Calculated properties

Compound	Symmetry	Method	Elastic stiffness constant C44 [GPa]	Polycrystalline Poisson's ratio ν (Hill average)	Polycrystalline longitudinal sound velocity [km s⁻¹]	S-wave velocity of the polycrystalline material [km s⁻¹]	Debye temperature ΘD from the average sound velocity [K]
Y₄AlAs₅	I4/m, no. 87	PET-OMAD-S (machine-learned potential)	28.86	0.272	4.910	2.748	320.8
CuCd₂AlTe₄	I4̄2m, no. 121	PET-MAD-S 1.6 (machine-learned potential)	24.24	0.328	3.510	1.776	188.5